Calculated properties

Formula & Space group & System & Method & Result \\
\hline
CsZnCl3 & C2/m, No. 12 & - & r2SCAN+rVV10 & occupation n_5p per Cs atom 6.0; band center ε_5p − E_VBM of occupied Cs states -5.90 eV; occupation n_3d per Zn atom 10; band center ε_3d − E_VBM of occupied Zn states -4.87 eV; occupation n_3p per Cl atom 5.7; band center ε_3p − E_VBM of occupied Cl states -1.20 eV \\
BaAg4Ge & Cmcm, No. 63 & - & r2SCAN & unscreened Drude plasma energy 2.81 eV; unscreened plasma energy (minimum over polarisation directions) 2.38 eV; energy of the lowest plasmon mode 8.76 eV; Q_LSP (−ε′/ε″) at 633 nm 0.44; fraction of incident sunlight absorbed by an opaque specimen 41 %; T_lum (film thickness 10 nm) 33 % \\
Mg6Ga5Sn & Cmmm, No. 65 & - & r2SCAN & unscreened Drude plasma energy 9.24 eV; unscreened plasma energy (minimum over polarisation directions) 8.79 eV; energy of the lowest plasmon mode 13.17 eV; Q_LSP (−ε′/ε″) at 633 nm 0.63; fraction of incident sunlight absorbed by an opaque specimen 17 %; T_lum (film thickness 10 nm) 18 % \\
C7H14ClN10O6Sm & P-1, No. 2 & - & r2SCAN+rVV10 & nearest-neighbour O–H distance 0.98 Å; nearest-neighbour N–H distance 1.02 Å; nearest-neighbour C–H distance 1.09 Å; nearest-neighbour C–O distance 1.25 Å; smallest nitrogen–nitrogen separation d_min 1.28 Å; nearest-neighbour C–N distance 1.33 Å \\
Ca2GaSn & Amm2 & - & r2SCAN & CIELAB lightness 73; a* 6; CIELAB yellow-blue coordinate b* -3; CIE 1976 a,b chroma 7 \\
Y5Zn2Te & I4/mcm, No. 140 & - & r2SCAN & occupation n_4d per Y atom 2.3; centroid of the occupied Y 4d PDOS (EF = 0) -1.61 eV; occupation n_3d per Zn atom 9.9; centroid of the occupied Zn 3d PDOS (EF = 0) -7.17 eV; occupation n_5s per Te atom 1.7; centroid of the occupied Te 5s PDOS (EF = 0) -12.70 eV \\
Y2CO & R-3m, No. 166 & - & r2SCAN & Bader partial charge averaged over Y sites 1.89 e; Bader partial charge averaged over C sites -2.26 e; Bader partial charge averaged over O sites -1.53 e \\
FeRhAu2 & P4mm, No. 99 & - & r2SCAN & local magnetic moment on Fe 3.31 Bohr magnetons; local magnetic moment on Rh 0.84 Bohr magnetons \\
AgTe5 & Cmcm, No. 63 & - & r2SCAN+rVV10 & volume-normalised absorption cross-section of a small spherical particle in water over 400–700 nm 11 μm²/μm³; volume-normalised absorption cross-section of a small spherical particle in water over 700–1350 nm 2.4 μm²/μm³ \\
Bi2ZnCrO6 & P1, No. 1 & - & r2SCAN+U & nearest-neighbour Cr–O distance 1.77 Å; nearest-neighbour Zn–O distance 1.94 Å; nearest-neighbour Bi–O distance 2.15 Å \\
Sr3Ni2Sn4 & C2/m, No. 12 & - & r2SCAN & 11 component of the elastic stiffness tensor in Voigt notation 67.2 GPa; 12 component of the elastic stiffness tensor in Voigt notation 39.3 GPa; 13 component of the elastic stiffness tensor in Voigt notation 31.2 GPa; 22 component of the elastic stiffness tensor in Voigt notation 114 GPa; 23 component of the elastic stiffness tensor in Voigt notation 27.9 GPa; 33 component of the elastic stiffness tensor in Voigt notation 86.1 GPa \\
Au2InSn2 & P21/m & 119Sn Mössbauer spectrum & r2SCAN & ⟨δ⟩ relative to CaSnO3 or SnO2 2.65 mm/s \\
NaSr2ReO6 & P21/c, No. 14 & - & r2SCAN & electron effective mass along [010] 1.3 m_0; conduction-band effective mass 17° off the bc-plane normal 1.5 m_0; electron m* at 17° relative to the c axis 2.3 m_0 \\
Ni2CuB & C2/m, No. 12 & - & r2SCAN & intensity reflection coefficient at 450 nm 50 %; intensity reflection coefficient at 550 nm 60 %; intensity reflection coefficient at 633 nm 65 %; intensity reflection coefficient at 650 nm 66 % \\
hexagonal Li2O2 & P63/mmc & - & r2SCAN & in-plane (ab) electron effective mass 2.6 m_0; electron effective mass along c 0.41 m_0 \\
CaMg5Pd6 & P2/m & - & r2SCAN & unscreened Drude plasma energy 5.98 eV; unscreened plasma energy (minimum over polarisation directions) 5.23 eV; Q_LSP (−ε′/ε″) at 633 nm 0.85; fraction of incident sunlight absorbed by an opaque specimen 26 %; T_lum (film thickness 10 nm) 38 %; width of the hyperbolic region 0.00 eV \\
Sr2Ag12In5 & R-3m, No. 166 & - & r2SCAN & imaginary part of the interband dielectric function at 0.5 eV 115; imaginary part of the interband dielectric function at 0.75 eV 92; imaginary part of the interband dielectric function at 1 eV 69; imaginary part of the interband dielectric function at 1.25 eV 39; imaginary part of the interband dielectric function at 1.5 eV 26; imaginary part of the interband dielectric function at 2 eV 11 \\
Y6Ru5Zn & Immm, No. 71 & - & r2SCAN & ρλ along the worst axis 15.8 ×10⁻¹⁶ Ω m² \\
ZrP2 & Pnma, No. 62 & - & r2SCAN & bulk elastic modulus 131 GPa \\
Sc5Pd4Au & P4/mmm & - & r2SCAN & spectral position of the reflectivity minimum 450 nm; reflectivity at the bottom of the spectral dip 20 % \\
Ca2Ir4Ga3Ge & P-4m2, No. 115 & - & r2SCAN & G-modulus 32.8 GPa; tensile modulus 90.9 GPa; Poisson ratio 0.39; density 10.3 g/cc; inverse volume compressibility 133 GPa; elastic anisotropy index Aᵁ 0.20 \\
Rb2Tl2Te3 & C2/m & - & r2SCAN+rVV10 & formation energy -0.68 eV per atom \\
Cs2NiVSe4 & C2/c & - & r2SCAN+rVV10 & electron effective mass m* 14.00 m_0 \\
Ir2Pt & P-3m1, No. 164 & - & r2SCAN & mean ε2 over 800–2500 nm (interband only, no Drude term) 87 \\